First-principles data

- B8 Cr3 Mn1 [R-3m]: r2SCAN magnetic moment per atom 0.07 μ_B/atom
- Cd1 Pt1 [P213]: r²SCAN+rVV10 magnetic moment per atom 0.00 μ_B/atom
- TiW2Ni [Pmma]: r2SCAN magnetic moment per atom 0.00 μ_B/atom
- Cu3 Nb1 S4 [I-4]: r2SCAN magnetic moment per atom 0.00 μ_B/atom
- Cu2 Ni3 W1 [Amm2]: r2SCAN magnetic moment per atom 0.00 μ_B/atom
- N2 W1 Zr1 [C2/m]: r2SCAN magnetic moment per atom 0.00 μ_B/atom
- Fe1 Mn1 Se3 Sn1 [Pm]: r²SCAN+rVV10 (remark: the magnetic order is undecided) magnetic moment per atom 0.00 μ_B/atom
- Al1 O5 Rh1 Zr1 [P63mc]: r2SCAN magnetic moment per atom 0.00 μ_B/atom
- Mg1 O6 Sb1 Ta1 [P-421m]: r²SCAN+rVV10 magnetic moment per atom 0.00 μ_B/atom
- Ce1 O4 V1 [P2/c]: r2SCAN magnetic moment per atom 0.17 μ_B/atom
- Ta3MoS8 [Cm]: rev-vdW-DF2 magnetic moment per atom 0.00 μ_B/atom
- Cu3 La1 Sb2 [P-3m1]: r²SCAN+rVV10 magnetic moment per atom 0.00 μ_B/atom
- Ag1 Ta2 Te6 Y1 [P21/m]: r²SCAN+rVV10 magnetic moment per atom 0.00 μ_B/atom
- AgNiPS4 [C2]: r²SCAN+rVV10 magnetic moment per atom 0.00 μ_B/atom
- LuSc3O6 [Ia-3]: r2SCAN magnetic moment per atom 0.00 μ_B/atom
- Sr3NiPd8 [R3m]: PBEsol (remark: the magnetic order is undecided) magnetic moment per atom 0.00 μ_B/atom
- B3 Bi1 Sc4 [Cmmm]: r2SCAN (remark: the magnetic order is undecided) magnetic moment per atom 0.14 μ_B/atom
- Co1 O3 Ru1 [C2/m]: r²SCAN+U magnetic moment per atom 0.00 μ_B/atom
- La2 Nb1 O4 [Cm]: r2SCAN magnetic moment per atom 0.00 μ_B/atom
- B2 Ca7 [P31m]: r2SCAN (remark: the magnetic order is undecided) magnetic moment per atom 0.02 μ_B/atom
- cubic double perovskite Sr2AlTaO6: r2SCAN magnetic moment per atom 0.00 μ_B/atom
- normal spinel MgAl2O4: r2SCAN magnetic moment per atom 0.00 μ_B/atom
- AgCu2SbO4 [Pm]: r²SCAN+rVV10 magnetic moment per atom 0.00 μ_B/atom
- Fe11 O20 Zn4 [I41/a]: r²SCAN+U magnetic moment per atom 0.00 μ_B/atom
- antiperovskite Mn3InN [Pm-3m]: r2SCAN magnetic moment per atom 0.70 μ_B/atom [experiment: saturation moment per atom 0.618 μB (perovskite, ferromagnetic, per Mn atom)]
- Co3 Mn1 O14 Y4 [R-3m]: r²SCANh magnetic moment per atom 0.00 μ_B/atom
- C1 Ga1 Ti1 V1 [P-3m1]: r2SCAN magnetic moment per atom 0.00 μ_B/atom
- BaIn2ZrSe6 [P21/m]: r2SCAN magnetic moment per atom 0.00 μ_B/atom
- Ba1 Co2 O5 Ru1 [P1]: r²SCAN+U magnetic moment per atom 0.00 μ_B/atom
- Sc1 Se6 Ti2 [P-31m]: r²SCAN+rVV10 magnetic moment per atom 0.00 μ_B/atom
- Bi1 O6 Sn1 Y1 [P-1]: r²SCAN+rVV10 magnetic moment per atom 0.00 μ_B/atom
- Lu2 Mn1 O4 [P21/c]: r²SCAN+U magnetic moment per atom 0.00 μ_B/atom